Relaxed structures from a DFT study of SiH(NMe2)3 adsorbed on bare MgO(100)

They can include metastable forms and reference structures, such as a clean host or a free molecule. Learned potentials proposed many of the starting structures, and made any amorphous part.

A slab (C6H19Mg48N3O48Si), relaxed in r2SCAN+rVV10 with the first 32 atoms held:
125
Lattice="11.8655 0 0 0 11.8655 0 0 0 25" pbc="T T F"
O 1.464 1.476 5
O 4.431 1.476 5
O 7.397 1.476 5
O 10.364 1.476 5
Mg 2.948 2.96 5.04
Mg 5.915 2.96 5.04
Mg 8.881 2.96 5.04
Mg 11.847 2.96 5.04
O 1.464 4.442 5
O 4.431 4.442 5
O 7.397 4.442 5
O 10.364 4.442 5
Mg 2.948 5.926 5.04
Mg 5.915 5.926 5.04
Mg 8.881 5.926 5.04
Mg 11.847 5.926 5.04
O 1.464 7.408 5
O 4.431 7.408 5
O 7.397 7.408 5
O 10.364 7.408 5
Mg 2.948 8.892 5.04
Mg 5.915 8.892 5.04
Mg 8.881 8.892 5.04
Mg 11.847 8.892 5.04
O 1.464 10.375 5
O 4.431 10.375 5
O 7.397 10.375 5
O 10.364 10.375 5
Mg 2.948 11.859 5.04
Mg 5.915 11.859 5.04
Mg 8.881 11.859 5.04
Mg 11.847 11.859 5.04
Mg 1.464 1.456 7.142
Mg 4.419 1.466 7.127
Mg 7.397 1.478 7.113
Mg 10.374 1.466 7.13
O 2.947 2.963 7.119
O 5.916 2.962 7.118
O 8.881 2.96 7.121
O 11.847 2.962 7.12
Mg 1.467 4.442 7.113
Mg 4.432 4.441 7.115
Mg 7.398 4.442 7.117
Mg 10.364 4.441 7.117
O 2.95 5.927 7.118
O 5.915 5.925 7.121
O 8.881 5.925 7.12
O 11.847 5.926 7.119
Mg 1.466 7.411 7.112
Mg 4.433 7.41 7.114
Mg 7.397 7.408 7.116
Mg 10.363 7.409 7.113
O 2.951 8.888 7.116
O 5.915 8.891 7.12
O 8.877 8.889 7.115
O 11.846 8.887 7.115
Mg 1.467 10.395 7.138
Mg 4.419 10.387 7.128
Mg 7.397 10.374 7.112
Mg 10.372 10.383 7.124
O 2.948 11.86 7.135
O 5.918 11.858 7.116
O 8.876 11.86 7.118
O 11.844 11.858 7.139
O 4.443 1.485 9.231
O 7.395 1.476 9.243
Mg 2.95 2.959 9.181
Mg 5.915 2.959 9.19
Mg 8.88 2.959 9.194
Mg 11.854 2.964 9.179
O 4.432 4.444 9.246
O 7.399 4.443 9.244
O 10.367 4.445 9.244
O 1.472 4.454 9.234
Mg 2.95 5.928 9.192
Mg 5.915 5.926 9.197
Mg 8.882 5.925 9.196
Mg 11.848 5.928 9.19
O 1.466 7.407 9.244
O 4.433 7.408 9.242
O 7.398 7.408 9.242
O 10.364 7.407 9.242
Mg 2.953 8.892 9.176
Mg 5.916 8.892 9.192
Mg 8.876 8.89 9.183
Mg 11.846 8.886 9.172
O 1.472 10.35 9.229
O 4.445 10.371 9.248
O 7.396 10.375 9.243
O 10.341 10.36 9.227
Mg 5.914 11.859 9.177
Mg 8.876 11.858 9.184
Mg 2.931 -0.001 9.346
O 1.458 1.498 9.259
O 10.35 1.481 9.255
Mg 11.841 11.842 9.333
H 11.406 2.297 11.288
H 0.934 9.633 11.411
H 0.718 3.636 11.484
H 11.032 9.516 11.504
H 4.722 0.982 11.727
H 4.359 10.503 11.76
H 9.712 11.24 11.823
N 11.793 11.444 11.822
N 2.826 0.072 11.869
H 3.392 2.115 11.93
C 0.053 9.978 11.949
C 0.097 2.897 12.013
H 2.768 9.821 12.057
H 10.264 1.002 12.242
C 3.773 1.142 12.241
C 3.422 10.658 12.298
C 10.472 11.809 12.368
Si 1.255 0.394 12.633
H 11.22 3.452 12.602
N 0.881 2.038 12.873
H 0.11 9.655 12.998
H 3.963 1.168 13.325
H 3.616 10.638 13.38
H 10.381 11.554 13.434
H 2.21 3.508 13.633
C 1.48 2.763 13.978
H 1.397 11.681 14.007
H 0.708 3.292 14.55
H 1.991 2.08 14.658

A slab (C6H19Mg48N3O48Si), relaxed in r2SCAN+rVV10 with the first 32 atoms held:
125
Lattice="11.8655 0 0 0 11.8655 0 0 0 25" pbc="T T F"
O 1.464 1.476 5
O 4.431 1.476 5
O 7.397 1.476 5
O 10.364 1.476 5
Mg 2.948 2.96 5.04
Mg 5.915 2.96 5.04
Mg 8.881 2.96 5.04
Mg 11.847 2.96 5.04
O 1.464 4.442 5
O 4.431 4.442 5
O 7.397 4.442 5
O 10.364 4.442 5
Mg 2.948 5.926 5.04
Mg 5.915 5.926 5.04
Mg 8.881 5.926 5.04
Mg 11.847 5.926 5.04
O 1.464 7.408 5
O 4.431 7.408 5
O 7.397 7.408 5
O 10.364 7.408 5
Mg 2.948 8.892 5.04
Mg 5.915 8.892 5.04
Mg 8.881 8.892 5.04
Mg 11.847 8.892 5.04
O 1.464 10.375 5
O 4.431 10.375 5
O 7.397 10.375 5
O 10.364 10.375 5
Mg 2.948 11.859 5.04
Mg 5.915 11.859 5.04
Mg 8.881 11.859 5.04
Mg 11.847 11.859 5.04
Mg 1.465 1.475 7.115
Mg 4.432 1.475 7.115
Mg 7.397 1.477 7.116
Mg 10.363 1.476 7.115
O 2.948 2.959 7.121
O 5.914 2.959 7.121
O 8.881 2.959 7.121
O 11.846 2.959 7.121
Mg 1.464 4.445 7.115
Mg 4.431 4.444 7.116
Mg 7.398 4.442 7.117
Mg 10.364 4.444 7.117
O 2.948 5.921 7.118
O 5.916 5.922 7.117
O 8.879 5.923 7.118
O 11.847 5.922 7.119
Mg 1.464 7.428 7.139
Mg 4.42 7.416 7.126
Mg 7.397 7.405 7.111
Mg 10.376 7.416 7.127
O 2.95 8.894 7.135
O 5.918 8.891 7.115
O 8.877 8.891 7.115
O 11.845 8.894 7.136
Mg 1.465 10.358 7.141
Mg 4.421 10.366 7.125
Mg 7.397 10.377 7.111
Mg 10.373 10.367 7.125
O 2.95 11.863 7.119
O 5.915 11.86 7.118
O 8.879 11.861 7.117
O 11.846 11.863 7.119
O 1.465 1.481 9.248
O 4.432 1.476 9.245
O 7.397 1.476 9.242
O 10.363 1.477 9.245
Mg 2.947 2.96 9.197
Mg 5.914 2.959 9.197
Mg 8.881 2.959 9.197
Mg 11.848 2.961 9.197
O 1.465 4.439 9.242
O 4.431 4.44 9.246
O 7.397 4.441 9.243
O 10.364 4.44 9.246
Mg 2.946 5.925 9.182
Mg 5.914 5.925 9.189
Mg 8.881 5.925 9.19
Mg 11.848 5.926 9.186
O 1.464 7.393 9.242
O 4.444 7.396 9.229
O 7.397 7.409 9.243
O 10.352 7.396 9.235
Mg 5.917 8.89 9.174
Mg 8.878 8.89 9.175
O 1.467 10.405 9.248
O 4.45 10.381 9.24
O 7.397 10.374 9.241
O 10.343 10.384 9.236
Mg 2.95 11.861 9.181
Mg 5.917 11.858 9.188
Mg 8.877 11.858 9.186
Mg 11.845 11.863 9.18
Mg 2.947 8.891 9.328
Mg 11.845 8.896 9.327
H 10.737 10.76 11.641
H 4.173 10.557 11.679
H 0.613 11.015 11.697
H 4.961 8.356 11.774
H 9.772 8.682 11.77
N 2.92 8.886 11.789
N 11.853 8.998 11.765
H 2.468 10.955 11.846
H 1.363 6.761 11.852
H 3.868 6.992 11.949
H 10.722 7.213 11.966
C 11.666 10.417 12.104
C 4.031 8.028 12.245
C 10.665 8.265 12.244
C 3.244 10.268 12.177
Si 1.419 8.148 12.345
H 11.597 10.586 13.187
H 4.157 8.075 13.336
H 10.547 8.348 13.333
H 3.379 10.374 13.262
H 1.287 5.867 13.966
N 1.403 7.957 14.055
H 1.508 10.013 14.489
C 1.312 6.668 14.706
C 1.438 9.053 15.001
H 0.404 6.591 15.32
H 2.172 6.493 15.366
H 0.536 9.073 15.629
H 2.303 8.972 15.676

A slab (C6H19Mg48N3O48Si), relaxed in r2SCAN+rVV10 with the first 32 atoms held:
125
Lattice="11.8655 0 0 0 11.8655 0 0 0 25" pbc="T T F"
O 1.464 1.476 5
O 4.431 1.476 5
O 7.397 1.476 5
O 10.364 1.476 5
Mg 2.948 2.96 5.04
Mg 5.915 2.96 5.04
Mg 8.881 2.96 5.04
Mg 11.847 2.96 5.04
O 1.464 4.442 5
O 4.431 4.442 5
O 7.397 4.442 5
O 10.364 4.442 5
Mg 2.948 5.926 5.04
Mg 5.915 5.926 5.04
Mg 8.881 5.926 5.04
Mg 11.847 5.926 5.04
O 1.464 7.408 5
O 4.431 7.408 5
O 7.397 7.408 5
O 10.364 7.408 5
Mg 2.948 8.892 5.04
Mg 5.915 8.892 5.04
Mg 8.881 8.892 5.04
Mg 11.847 8.892 5.04
O 1.464 10.375 5
O 4.431 10.375 5
O 7.397 10.375 5
O 10.364 10.375 5
Mg 2.948 11.859 5.04
Mg 5.915 11.859 5.04
Mg 8.881 11.859 5.04
Mg 11.847 11.859 5.04
Mg 1.452 1.47 7.128
Mg 4.429 1.478 7.113
Mg 7.398 1.479 7.115
Mg 10.376 1.468 7.134
O 2.951 2.963 7.114
O 5.913 2.962 7.118
O 8.879 2.96 7.121
O 11.845 2.963 7.124
Mg 1.462 4.44 7.12
Mg 4.431 4.444 7.116
Mg 7.399 4.443 7.119
Mg 10.365 4.439 7.121
O 2.948 5.926 7.121
O 5.915 5.926 7.121
O 8.88 5.926 7.121
O 11.847 5.926 7.121
Mg 1.464 7.409 7.118
Mg 4.431 7.409 7.118
Mg 7.398 7.409 7.119
Mg 10.364 7.408 7.118
O 2.949 8.89 7.118
O 5.914 8.891 7.12
O 8.88 8.892 7.121
O 11.846 8.888 7.121
Mg 1.455 10.383 7.128
Mg 4.429 10.374 7.114
Mg 7.398 10.374 7.117
Mg 10.374 10.384 7.131
O 2.952 11.857 7.116
O 5.913 11.859 7.118
O 8.878 11.857 7.12
O 11.846 11.855 7.135
O 1.481 1.489 9.215
O 4.431 1.478 9.242
O 7.387 1.483 9.233
O 10.35 1.475 9.246
Mg 2.947 2.964 9.182
Mg 5.912 2.962 9.193
Mg 8.883 2.961 9.196
Mg 11.847 2.955 9.219
O 1.467 4.446 9.245
O 4.431 4.444 9.241
O 7.396 4.443 9.246
O 10.361 4.445 9.242
Mg 2.947 5.926 9.198
Mg 5.914 5.927 9.199
Mg 8.882 5.925 9.199
Mg 11.846 5.922 9.2
O 1.464 7.406 9.245
O 4.432 7.409 9.243
O 7.397 7.409 9.244
O 10.363 7.406 9.244
Mg 2.949 8.89 9.191
Mg 5.914 8.894 9.197
Mg 8.88 8.889 9.194
Mg 11.847 8.888 9.192
O 1.478 10.358 9.239
O 4.432 10.376 9.242
O 7.394 10.377 9.241
Mg 2.951 11.862 9.178
Mg 5.91 11.859 9.188
Mg 8.878 11.861 9.183
O 10.357 10.362 9.256
Mg 11.859 11.855 9.344
H 8.081 0.629 11.383
H 9.485 11.386 11.355
H 11.733 2.559 11.5
H 2.265 11.284 11.512
H 2.037 1.184 11.579
N 0.28 0.028 11.831
H 0.551 9.821 11.928
C 1.73 0.233 12.015
C 8.865 0.155 11.992
H 10.769 10.338 12.295
Si 11.325 1.473 12.433
C 11.817 10.591 12.426
N 9.665 1.156 12.665
H 8.133 2.612 12.723
H 8.361 11.361 12.713
H 1.258 3.545 13.019
H 2.012 0.212 13.077
C 8.837 2.102 13.394
H 0.191 10.555 13.498
N 0.064 2.078 13.919
H 9.455 2.854 13.883
C 1.099 3.086 13.996
H 8.247 1.588 14.164
H 2.058 2.665 14.333
H 0.821 3.879 14.703
H 10.848 0.714 15.08
C 11.648 1.448 15.191
H 0.665 0.936 15.601
H 11.326 2.19 15.935

A slab (C6H19Mg48N3O48Si), relaxed in r2SCAN+rVV10 with the first 32 atoms held:
125
Lattice="11.8655 0 0 0 11.8655 0 0 0 25" pbc="T T F"
O 1.464 1.476 5
O 4.431 1.476 5
O 7.397 1.476 5
O 10.364 1.476 5
Mg 2.948 2.96 5.04
Mg 5.915 2.96 5.04
Mg 8.881 2.96 5.04
Mg 11.847 2.96 5.04
O 1.464 4.442 5
O 4.431 4.442 5
O 7.397 4.442 5
O 10.364 4.442 5
Mg 2.948 5.926 5.04
Mg 5.915 5.926 5.04
Mg 8.881 5.926 5.04
Mg 11.847 5.926 5.04
O 1.464 7.408 5
O 4.431 7.408 5
O 7.397 7.408 5
O 10.364 7.408 5
Mg 2.948 8.892 5.04
Mg 5.915 8.892 5.04
Mg 8.881 8.892 5.04
Mg 11.847 8.892 5.04
O 1.464 10.375 5
O 4.431 10.375 5
O 7.397 10.375 5
O 10.364 10.375 5
Mg 2.948 11.859 5.04
Mg 5.915 11.859 5.04
Mg 8.881 11.859 5.04
Mg 11.847 11.859 5.04
Mg 1.464 1.478 7.119
Mg 4.431 1.476 7.118
Mg 7.397 1.476 7.118
Mg 10.363 1.477 7.117
O 2.948 2.959 7.12
O 5.913 2.957 7.119
O 8.881 2.958 7.12
O 11.846 2.957 7.124
Mg 4.43 4.441 7.115
Mg 7.399 4.442 7.118
Mg 1.454 4.453 7.132
Mg 10.374 4.454 7.134
O 2.952 5.924 7.118
O 5.914 5.926 7.119
O 8.879 5.925 7.123
O 11.847 5.926 7.136
Mg 1.456 7.399 7.128
Mg 4.43 7.409 7.115
Mg 7.399 7.408 7.118
Mg 10.373 7.397 7.132
O 2.95 8.895 7.115
O 5.914 8.893 7.119
O 8.88 8.893 7.119
O 11.845 8.895 7.119
Mg 1.465 10.374 7.115
Mg 4.431 10.376 7.116
Mg 7.397 10.375 7.118
Mg 10.363 10.373 7.116
O 2.948 11.858 7.12
O 5.914 11.858 7.121
O 8.879 11.857 7.119
O 11.847 11.858 7.12
O 1.465 1.473 9.241
O 4.431 1.475 9.242
O 7.397 1.475 9.244
O 10.359 1.469 9.239
Mg 2.95 2.957 9.192
Mg 5.914 2.96 9.196
Mg 8.879 2.957 9.191
Mg 11.842 2.959 9.196
O 1.478 4.437 9.248
O 4.433 4.441 9.242
O 7.392 4.439 9.235
Mg 2.951 5.923 9.185
Mg 5.913 5.924 9.192
Mg 8.884 5.924 9.2
O 1.482 7.423 9.223
O 4.433 7.408 9.243
O 7.392 7.412 9.239
O 10.352 7.418 9.247
Mg 2.951 8.894 9.184
Mg 5.913 8.892 9.196
Mg 8.879 8.893 9.191
Mg 11.844 8.894 9.186
O 1.464 10.376 9.243
O 4.431 10.376 9.24
O 7.397 10.375 9.243
O 10.363 10.376 9.243
Mg 2.947 11.859 9.198
Mg 5.913 11.858 9.199
Mg 8.88 11.857 9.196
Mg 11.847 11.856 9.194
O 10.356 4.435 9.252
Mg 11.853 5.934 9.36
H 0.639 3.675 11.347
H 11.403 2.272 11.489
H 8.168 6.442 11.501
H 0.814 8.261 11.465
H 8.901 4.809 11.565
H 2.341 6.647 11.596
H 10.938 7.994 11.746
C 0.102 3.033 12.05
N 0.304 6.286 11.959
H 1.98 4.985 12.098
C 0.077 7.741 12.086
C 8.498 5.627 12.166
C 1.723 6.031 12.258
H 0.852 2.492 12.646
H 7.597 5.255 12.673
N 11.065 3.811 12.864
H 9.622 2.302 13.127
Si 11.091 5.495 13.123
N 9.491 6.083 13.111
H 0.211 8.1 13.118
H 1.984 6.303 13.292
H 8.852 8.095 13.286
C 10.237 2.986 13.725
C 9.054 7.21 13.907
H 9.566 3.609 14.32
H 10.842 2.378 14.412
H 8.13 6.969 14.447
H 11.614 5.908 14.463
H 9.815 7.477 14.64
